Computed values

We ran PET-OMAD-S+D3(BJ) (machine-learned potential) on SrBa3H6N2Se12 [P-6] (under 8 GPa pressure) and found that its mean atomic volume is 18 Å³ per atom.